{"formula": "zinc blende Ga0.75Sc0.25N with O on 12.5% of the anion sites and compensating vacancies on 4.17% of the cation sites", "case": "stress-free, one quasi-random Ga34Sc12N42O6 cell", "xc": "r2SCAN+rVV10", "effective coordination number of gallium": 4.0, "average bond distance of Ga to its bonded neighbors [angstrom]": 1.949, "effective coordination number of scandium": 4.0, "average bond distance of Sc to its bonded neighbors [angstrom]": 2.054, "effective coordination number of nitrogen": 3.9, "average bond distance of N to its bonded neighbors [angstrom]": 1.974}
{"formula": "untwisted double-layer WS2 with staggered AbA BcB stacking order", "case": "strain: +4% biaxial, stacking order: bottom → top, anions: uppercase", "xc": "DFT (LDA)", "remark": "not checked against measurements", "calculated band-gap energy [eV]": 0.51}
{"formula": "freestanding corundum-type Al2O3 (α phase, R-3c) nanosheet with (11-20) faces and a thickness of 6 cation layers", "case": "4 adsorbed H2O per face per 36 Å² surface unit cell, indices based on a 4.8 × 4.8 × 13.0 Å unit cell", "xc": "r2SCAN+rVV10", "remark": "not checked against measurements; some molecules are loosely bound and turn easily; sensitive to the arrangement of H", "average H2O Bader charge on the termination with the higher vacuum level (species bound to 1 cation) [e]": -0.05}
{"formula": "gaseous TaF4(NHMe)", "case": "name: tetrafluoro(methylamido)tantalum", "xc": "ωB97X-D3(BJ)", "zero-point vibrational energy [eV]": 1.734}
{"formula": "Ag_n cluster (n = 4) on a clean wurtzite ZnO(10-10) slab", "case": "unreacted on the surface", "xc": "r2SCAN+rVV10", "remark": "this method missed its lab check", "energy of the heaped or upright form less the flat-lying form [eV]": 0.67}
{"formula": "Mo(110), with half a layer of O in threefold hollows (2×1)", "case": "N atom (in C9H17N2Zr; bonded to 2 C and Zr) of reacted ZrCp(NMe2)3 (split into C9H17N2Zr (on Mo and O) and C2H6N (on Mo)), coverage 0.89 per nm²", "xc": "PBEsol ΔSCF on r2SCAN+rVV10 geometries", "remark": "not checked against measurements; other products may be lower", "N 1s binding energy shift relative to N bonded to 2 C and Zr in gas-phase CpZr(NMe2)3, with the work function of the adsorbate-free surface added [eV]": 0.16}
{"formula": "acetylacetone (enol) adsorbed on hydroxylated rutile SnO2(110), with 4.7 terminal OH and 4.7 bridging OH per nm²", "case": "not dissociated, surface concentration 0.78E14 cm-2", "xc": "r2SCAN+rVV10", "surface deformation energy [eV]": 0.09, "molecular deformation energy on adsorption [eV]": 0.02, "adsorbate-surface interaction energy relative to the deformed fragments [eV]": -0.89, "E_ads,nl (nonlocal dispersion part of the adsorption energy) [eV]": -0.42}
{"formula": "h-BN-like Al0.75Sc0.25N with 16.7% Ga substitution on the cation sublattice, layers constrained to be planar", "case": "in-plane cell vectors of the wurtzite phase's (0001) plane scaled by 0% biaxial strain, one special quasi-random Al28Sc12Ga8N48 cell", "xc": "r2SCAN+rVV10", "remark": "not checked against measurements", "a-axis length [angstrom]": 3.228, "cell length c [angstrom]": 4.561}
{"formula": "Al2O3/SiO2 (IL)/Si(001)", "case": "Al atom (bonded to 4 O at 1.69 to 1.81 Å; 1.0 Å into the amorphous SiO2 from the SiO2/Al2O3 interface nearest the channel's lower face) in a stack", "xc": "r2SCAN ΔSCF on HSE06 geometries", "remark": "atoms' shifts narrowly missed their lab check; one small model of the interface; the frozen core made Al's shifts 12% off in test molecules; includes this model's interface dipole", "ΔE_B(Al 2p) referenced to the average line position inside the a-Al2O3 layer [eV]": -0.80}
{"formula": "the reaction RhCl(CO)2* + Si* → Rh(CO)2* + SiCl* on Rh(111)", "xc": "harmonic transition-state theory on rev-vdW-DF2", "remark": "this method missed its lab check on barriers", "log10 of the forward reaction rate per site in s⁻¹ at unit coverages and 200 °C": 8.2, "log10 of the forward reaction rate per site in s⁻¹ at unit coverages and 300 °C": 9.0, "log10 of the forward reaction rate per site in s⁻¹ at unit coverages and 400 °C": 9.5, "base-10 logarithm of the per-site reverse rate constant in s⁻¹ at 300 °C and unit coverages": 6.5}
{"formula": "(2×1)-reconstructed Si0.5Ge0.5(100) surface with one H bonded to each dimer atom and 0.8 HCl per nm² added afterward", "case": "recoil ejection of SiH2 from the surface, SiH2 recoiling as a unit along the outward normal, bound to the surface by 2 Si–Si bonds, its Si initially 1.84 Å below the uppermost atom, 1.22 nm² supercell at 0 K", "xc": "r2SCAN molecular dynamics", "remark": "not checked against measurements", "estimated asymptotic outward kinetic energy of SiH2 for an initial recoil energy of 6.202 eV [eV]": 0.13, "estimated asymptotic outward kinetic energy of SiH2 for an initial recoil energy of 7.483 eV [eV]": 1.72}
{"formula": "gaseous Fe(PF3)", "case": "name: (trifluorophosphine)iron", "xc": "ωB97M-V without VV10//ωB97X-D3(BJ)", "remark": "a ground state's spin is unsure", "dipole moment [D]": 0.31}
{"formula": "Si–H oxidation in SiH(SiH3)2–H (Si cluster model) by Br2(aq)", "case": "3 extra explicit waters, c(etchant) = 1 mol/L, oxidation in one step", "xc": "LC-ωPBE-D3(BJ)/SMD//B3LYP-D4", "remark": "this method missed its lab check; rough, as its top isn't a saddle", "Gibbs energy of activation at 25 °C taken as the largest increase from the reactants or any preceding minimum [kJ/mol]": 40.8, "log10 of the pseudo-first-order Eyring rate constant per bond in s⁻¹ at 25 °C and 1 mol/L etchant": 5.6}
{"formula": "excess fluorine atom in a-Ta4N5", "case": "in one cell, at the highest saddle of the easiest endless path, with nearby atoms Ta 2.18, Ta 2.21, N 2.29, N 2.42, N 2.43 Å away, without zero-point energy", "xc": "PBEsol on rescaled r2SCAN geometries", "remark": "not checked against measurements; for H in metallic glasses such barriers are mostly above the measured ones; a learned potential made the glass", "overall activation barrier per atom for permeation from F2 in the gas phase [eV]": -0.90}
{"formula": "tantalum nitride", "sg": "P-6m2", "case": "WC-type phase, stretched in the [0001] direction under uniaxial stress conditions", "xc": "DFT-r2SCAN", "remark": "past the first instability in r2SCAN", "Ta-N bond length (most elongated bond of this type) under a tensile strain of 32.5% [angstrom]": 2.534, "Ta-N bond length (most elongated bond of this type) under a tensile strain of 35% [angstrom]": 2.561, "Ta-N bond length (most elongated bond of this type) under a tensile strain of 37.5% [angstrom]": 2.587}
{"formula": "a-InGaZnO4 (low density, 5.53 g/cc)", "case": "O atom (bonded to 1 Ga and 3 Zn; 3.95 Å from the defect) at an O vacancy (charge 0; the missing O was bonded to 1 In, 1 Ga and 1 Zn; nearest metals Ga at 1.5 Å, Zn at 1.7 Å, In at 2.1 Å, Ga at 2.8 Å and Ga at 3.3 Å)", "xc": "DFT-r2SCAN", "remark": "not checked against measurements; a learned potential made the glass; with the core hole its sign may differ", "initial-state oxygen 1s core-electron binding energy minus its mean value in the film without defects [eV]": 0.10, "initial-state O 1s core-level shift (CLS) from the same atom's binding energy in the pristine structure [eV]": 0.03}
{"formula": "hydroxylated ZrO2(-111) in the monoclinic phase, with 4.5 bridging OH/nm²", "case": "inhibitor layer of pyridine (bound by pyridine → pyridine*), 1.33 nm² surface unit cell, packing density 0.8 molecules/nm²", "xc": "transition-state theory on ωB97M-V//r2SCAN+rVV10", "remark": "r2SCAN+rVV10 missed its lab check on layers' densities and losses; this layer may not form", "log10(k_des/s⁻¹) for molecular desorption at 150 °C": 3.5, "log10(k_des/s⁻¹) for molecular desorption at 250 °C": 6.1, "log10(k_des/s⁻¹) for molecular desorption at 350 °C": 7.8, "log10(k_des/s⁻¹) for molecular desorption at 450 °C": 9.0}
{"formula": "gaseous P(OMe)2", "case": "name: dimethoxophosphorus", "xc": "ωB97X-D3(BJ)", "zero-point vibrational energy [eV]": 2.325}
{"formula": "CO adsorbed on amorphous Si2N2O with 1.7 NH2, 3.4 OH and 3.4 NH per nm²", "case": "coverage 0.85 per nm², intact", "xc": "r2SCAN+rVV10", "remark": "one small patch, and a learned potential made the glass; the surface is metastable, as it has a lower form; at best metastable, as a reacted form is lower in r2SCAN+rVV10", "smallest interatomic distance between non-bonded adsorbate C and surface H atoms [angstrom]": 2.62, "largest Δd(C-O) on adsorption [angstrom]": 0.000}
{"formula": "ordered Hf0.5Zr0.5O2", "sg": "P-1", "case": "N at an interstitial site, ordered alloy, at the chemical-potential limit that minimizes the defect formation energy, μ_N = -1.03 eV referenced to the element", "xc": "r2SCAN with HSE06 band edges", "remark": "a lower state may be missing; not checked against measurements", "formation energy E_f of the defect with charge +3 for a Fermi level at the top of the valence band [eV]": 0.43, "formation energy E_f of the defect with charge +2 for a Fermi level at the top of the valence band [eV]": 1.36, "formation energy E_f of the defect with charge +1 for a Fermi level at the top of the valence band [eV]": 3.19, "formation energy E_f of the defect with charge 0 for a Fermi level at the top of the valence band [eV]": 5.63, "formation energy E_f of the defect with charge -1 for a Fermi level at the top of the valence band [eV]": 8.04, "formation energy E_f of the defect with charge -2 for a Fermi level at the top of the valence band [eV]": 12.22}
{"formula": "hydroxylated TiO2(001) (anatase), 4.7 terminal OH nm⁻²", "case": "etch step HBr(g) → Br (on 1 Ti) + H (on 1 O) (HBr splitting its H-Br bond, starting over Ti and O), 1.28 nm² supercell", "xc": "rev-vdW-DF2//r2SCAN+rVV10", "remark": "not checked against measurements", "reactant adsorption energy before reaction (negative means binding) [eV]": -0.22, "E(product) − E(separated reactants) [eV]": -0.37}
{"formula": "gas-phase reaction NbF4(OiPr) → NbF4 + OiPr", "xc": "PBE0-D3(BJ)", "Nb-O bond length to the leaving ligand in the reactant [angstrom]": 1.802, "overall Wiberg-Mayer bond order between the leaving ligand and the rest of the complex": 1.19, "relaxed force constant of the dissociating bond [N/m]": 509, "q_Bader(leaving ligand) in the reactant [e]": -0.43, "vertical bond dissociation energy, electronic energy only [kJ/mol]": 493}
{"formula": "amorphous HfO2 with 6.7 OH per nm²", "case": "reaction Hf(NMe2)4 → HfC8H24N4(H)* (in which the surface's O-H bond parts, with what it took from the surface in brackets; Hf(NMe2)4 = tetrakis(dimethylamido)hafnium) at a full inhibitor layer of pivalic acid (bound by tBuCOOH + OH* → C5H9O2* + H2O; 3.3 per nm²), less one molecule per cell,, 1.19 nm² cell", "xc": "r2SCAN+rVV10", "remark": "an unconfirmed saddle; one patch of a glass that a learned potential made", "q_Bader of the reacting O atom at the transition state [e]": -1.30, "q_Bader of the reacting H atom at the transition state [e]": 0.57, "q_Bader of the reacting N atom at the transition state [e]": -1.18}
{"formula": "the reaction Ru(C6H6)(tmm)(g) + 8 O3(g) → Ru(s) + C6H6(g) + 4 CO2(g) + 3 H2(g) + 8 O2(g)", "case": "tmm: trimethylenemethane", "xc": "r2SCAN+rVV10//rev-vdW-DF2", "remark": "this method missed its lab check, putting depositions too far uphill", "ΔE_el for the reaction [eV]": -31.37, "Gibbs free energy of reaction at 200 °C and 1 bar partial pressure of each gas [eV]": -36.25, "Gibbs free energy of reaction at 300 °C and 1 bar partial pressure of each gas [eV]": -37.19, "Gibbs free energy of reaction at 400 °C and 1 bar partial pressure of each gas [eV]": -38.12}